PBEsol run on Ru3Co3Mo4Nb2 (No. 25), 1 + 1 superlattice finished: mean distance from Co to its 12 nearest neighbours = 2.694 Å
r2SCAN run on Mo4Rh2CoNi (Pmm2), 1 + 1 superlattice finished: mean distance from Co to its 12 nearest neighbours = 2.676 Å
PBEsol run on Fe3Co3Ni2 (P2/m), 1 + 1 superlattice finished: mean distance from Co to its 12 nearest neighbours = 2.472 Å, mean distance from Fe to its 12 nearest neighbours = 2.476 Å
r2SCAN run on CoRhPt4 (Cmmm), 1 + 1 superlattice finished: mean distance from Co to its 12 nearest neighbours = 2.704 Å
PBEsol run on IrFe2Co2Ni (P21), 2 + 2 superlattice finished: mean distance from Co to its 12 nearest neighbours = 2.508 Å, mean distance from Fe to its 12 nearest neighbours = 2.522 Å
r2SCAN run on Rh2IrCoMo2Ta2 (No. 47), 2 + 2 superlattice finished: mean distance from Co to its 12 nearest neighbours = 2.731 Å
PBEsol run on Mn4FeCoNi2 (Pmmm), 1 + 1 superlattice (remark: doubtful) finished: mean distance from Co to its 12 nearest neighbours = 2.442 Å
PBEsol run on RuCoFeCr (No. 25), 2 + 2 superlattice (remark: doubtful) finished: mean distance from Co to its 12 nearest neighbours = 2.514 Å
r2SCAN run on Pt2NiCoRu2V2 (No. 47), 2 + 2 superlattice finished: mean distance from Co to its 12 nearest neighbours = 2.630 Å
r2SCAN run on Ir4CoFeMo2 (No. 47), 1 + 1 superlattice finished: mean distance from Co to its 12 nearest neighbours = 2.677 Å